Computed values

compound & case & theory & remark & result \\
\hline
dried amorphous SiO2, with strained, exposed Si and 1.4 free OH per nm² & Cl atom (bonded to Si of the surface) of reacted Si(nPr)Cl3 (split into C3H7Cl2Si (on O) and Cl (on Si)), coverage 0.69 per nm² & PBEsol ΔSCF on r2SCAN+rVV10 geometries & its lab check passed, but had no case like this; one small patch, and a learned potential made the glass; the surface is metastable, as it has a lower form; other products may be lower & Cl 2p3/2 core ionization energy (relative to the vacuum level of the surface with no adsorbate, calibrated using one experimental peak) 206.02 eV \\
clean (001)-oriented C54 TiSi₂ surface & Cl atom (bonded to Al, and to Ti of the surface; one of 3 alike) of intact adsorbed AlCl3, coverage 0.64 per nm² & PBEsol ΔSCF on r2SCAN+rVV10 geometries & its lab check passed, but had no case like this; the thin slab distorts; the surface is metastable, as it has a lower form; at best metastable, as a reacted form is lower; a bond of the surface opens & Cl 2p3/2 core-level binding energy relative to EF (calibrated against one experimental peak) 199.30 eV \\
clean (110) surface of RuAl & Cl atom (in Cl3MoO; bonded to Mo, and to Al and Ru of the surface) of reacted MoOCl4 (split into Cl3MoO (on Al and Ru) and Cl (on Al and Ru)), coverage 1.00 per nm² & r2SCAN ΔSCF on r2SCAN+rVV10 geometries & its lab check passed, but had no case like this; other products may be lower & Cl 2p3/2 core-level binding energy relative to EF (calibrated against one experimental peak) 198.53 eV \\
clean (100) surface of TiN & Cl atom (bonded to Ti of the surface) of reacted SiMe3Cl (split into C3H9Si (on N and Ti) and Cl (on Ti)), coverage 0.86 per nm² & r2SCAN ΔSCF on r2SCAN+rVV10 geometries & its lab check passed, but had no case like this; other products may be lower & Cl 2p3/2 core-level binding energy relative to EF (calibrated against one experimental peak) 198.23 eV \\
clean (-111)-oriented monoclinic ZrO₂ surface & Cl atom (bonded to Hf, and to 2 Zr of the surface) of intact adsorbed HfCl4, coverage 0.75 per nm² & HSE06 ΔSCF on r2SCAN+rVV10 geometries & its lab check passed, but had no case like this; partly dissociated, with a bond stretched by over 18% & Cl 2p3/2 core ionization energy (relative to the vacuum level of the surface with no adsorbate, calibrated using one experimental peak) 203.66 eV \\
pristine β-Si₃N₄(0001) & Cl atom (bonded to Hf) of intact adsorbed HfCl4, coverage 0.67 per nm² & HSE06 ΔSCF on r2SCAN+rVV10 geometries & its lab check passed, but had no case like this; the surface is metastable, as it has a lower form; partly dissociated, with a bond stretched by over 18% & Cl 2p3/2 core ionization energy (relative to the vacuum level of the surface with no adsorbate, calibrated using one experimental peak) 203.76 eV \\
bare (111)-oriented copper surface & Cl atom (in C3H7Cl2Si; bonded to Si, and to Cu of the surface) of reacted Si(nPr)Cl3 (split into C3H7Cl2Si (on Cu) and Cl (on Cu)), coverage 1.14 per nm² & r2SCAN ΔSCF on r2SCAN+rVV10 geometries & its lab check passed, but had no case like this; other products may be lower & Cl 2p3/2 core-level binding energy relative to EF (calibrated against one experimental peak) 198.99 eV \\
bare CoSi2(111), ending in a Si-Co-Si trilayer & Cl atom (bonded to Si and Co of the surface) of reacted SiH2Cl2 (split into ClH2Si (on Co and Si) and Cl (on Co and Si)), coverage 0.91 per nm² & r2SCAN ΔSCF on r2SCAN+rVV10 geometries & its lab check passed, but had no case like this; other products may be lower & Cl 2p3/2 core-level binding energy relative to EF (calibrated against one experimental peak) 198.77 eV \\